DFT results

Compound; System; Method; Remark; Result
amorphous InGaZnO4 of low density (5.24 g/cm³); "O atom (bonded to 2 In and 1 Ga; 3.81 Å from the defect) at an O vacancy holding one H (charge +1; as H on metal; the missing O was bonded to 1 In, 1 Ga and 1 Zn; nearest metals In at 2.1 Å, Zn at 2.4 Å, Ga at 3.3 Å, In at 3.5 Å and Zn at 3.7 Å)"; HSE06 on r2SCAN geometries; "such values missed their lab check; a learned potential made the glass; includes a lasting rearrangement of the glass"; quadrupole coupling C_Q of ¹⁷O 4.66 MHz
O-precovered Ru(0001) (0.25 ML, hcp sites, 2×2); "C atom (bonded to 3 H and C; C-C 1.53 Å) of intact adsorbed SiMe3(NEt2), coverage 0.99 per nm²"; r2SCAN ΔSCF on r2SCAN+rVV10 geometries; not checked against measurements; "core-level C 1s binding-energy shift (relative to C bonded to 3 H and C in gaseous SiMe3(NEt2), after adding the adsorbate-free surface's work function) -0.77 eV; initial-state part of the C 1s shift (relative to C bonded to 3 H and C in gaseous SiMe3(NEt2), after adding the adsorbate-free surface's work function) 1.69 eV; final-state (screening) part of the C 1s shift (relative to C bonded to 3 H and C in gaseous SiMe3(NEt2), after adding the adsorbate-free surface's work function) -2.46 eV"
Cu native-oxide surrogate, Cu₂O(100) with 5.6 bridging OH per square nanometer; reaction O-H* + HfCl4 → O-HfCl3* + HCl, 1.43 nm² cell; optB88-vdW//r2SCAN+rVV10; not checked against measurements; "reaction energy (from the separated reactants to the adsorbed products) -0.71 eV; reaction energy (from the separated reactants to the separated products) -0.71 eV; desorption energy of the gaseous product 0.01 eV"
Si(110) with hydrogen termination; "reaction GeH3SiH3(g) + H* → SiH3* + GeH4(g) (exchange with a surface group; the molecule's Si atom gives one of its own H atoms to the leaving group, and takes the surface's) at a surface Si atom, 1.25 nm² cell"; transition-state theory on HSE06-D3(BJ)//r2SCAN+rVV10; not checked against measurements; "log10 of the rate constant of crossing the barrier in s⁻¹ (from the adsorbed state, 800 °C) 3.5; log10 of the rate constant of crossing the barrier in s⁻¹ (from the adsorbed state, 1000 °C) 4.9"